First-principles data

- first intermediate in the aqueous cleavage of the Sc-O bond of Sc(OH)2(H2O)-OSi(OH)3 (a cluster model of a silicate of Sc) by F⁻, 3 further explicit waters, etchant at 1 mol/L, a path on which the metal first binds the new group; at this point: with the bond whole and a new group other than water on the metal: ωB97M-V/SMD//B3LYP-D4 Sc-O Wiberg bond order (bond to the leaving group) 0.46, intrinsic atomic orbital charge on the central Sc 1.34 e, intrinsic atomic orbital charge on the leaving O -1.03 e, Sc-F Wiberg bond order (new bond) 0.58